Computed values

Calculations on orthorhombic PbSnSSe (space group Amm2, #38) (-3% uniaxial strain along [100], other dimensions held) with LDA (remark: doubtful: the gap is so narrow that the bands may be inverted) yield an orientationally averaged effective hole mass (harmonic average) of 0.113 mₑ.

With r²SCAN, we obtain for GaAl2As3 (space group Imm2) an orientationally averaged effective hole mass (harmonic average) of 0.222 mₑ.